Simulation summary

When Mo substituting for one Rh atom 4.5 Å beneath the stepped Rh(211) surface is calculated with RPBE on rescaled rev-vdW-DF2 geometries (remark: the same calculation in rev-vdW-DF2 missed its lab check on pure metals), the Mo-for-Rh substitution energy vs. solid molybdenum and rhodium is -0.82 eV. We ran r2SCAN+rVV10 on rescaled rev-vdW-DF2 geometries on a single Zn-for-Mo substitution in the uppermost atomic plane of Mo(110) (remark: the same calculation in rev-vdW-DF2 missed its lab check on pure metals) and found that its Zn-for-Mo substitution energy vs. solid zinc and molybdenum is -0.52 eV and its E_seg (vs. equivalent site 4.4 Å deep, negative when this site is preferred) is -1.03 eV. We ran BEEF-vdW on rescaled rev-vdW-DF2 geometries on Ta in place of one Mo atom 0.1 Å below the Mo/Si-terminated tetragonal MoSi2(110) surface (remark: the same calculation in rev-vdW-DF2 missed its lab check on pure metals) and found that its Ta-for-Mo substitution energy vs. solid tantalum and molybdenum is 0.37 eV and its E_seg (vs. equivalent site 4.6 Å deep, negative when this site is preferred) is -0.10 eV. When Cl in place of one Ti atom 4.6 Å below the Si/Ti-terminated C54-TiSi2(131) surface (axes a < b < c, Cl relaxes off the site) is calculated with rev-vdW-DF2 (remark: this method missed its lab check on pure metals; a host atom moved far off its site; metastable, as a structure with a displaced host atom lies lower), the E_f(Cl_Ti) vs. HCl(g) − 0.5 H2(g) and solid Ti is 4.97 eV. We ran RPBE on rescaled rev-vdW-DF2 geometries on a single S-for-Ru substitution in the uppermost atomic plane of Ru(0001) (remark: the same calculation in rev-vdW-DF2 missed its lab check on pure metals) and found that its substitution energy ΔE_sub (S reservoir: H2S gas minus H2, Ru reservoir: solid Ru) is -0.12 eV and its E_seg (vs. equivalent site 4.2 Å deep, negative when this site is preferred) is -2.46 eV. When substitutional Sb at a top-layer Si site of Ni/Si-terminated NiSi(111) (axes b < a < c) is calculated with rev-vdW-DF2 (remark: this method missed its lab check on pure metals), the substitutional incorporation energy (Sb source: gaseous SbH3 minus 3/2 H2, Si sink: crystalline Si) is -2.09 eV and the E_seg (vs. equivalent site 4.9 Å deep, negative when this site is preferred) is -2.07 eV. When F in place of one Ir atom 2.2 Å below the Ir(111) surface is calculated with r2SCAN+rVV10 on rescaled rev-vdW-DF2 geometries (remark: the same calculation in rev-vdW-DF2 missed its lab check on pure metals), the E_f(F_Ir) vs. HF(g) − 0.5 H2(g) and solid Ir is 4.09 eV and the E_seg (vs. equivalent site 4.4 Å deep, negative when this site is preferred) is -0.54 eV.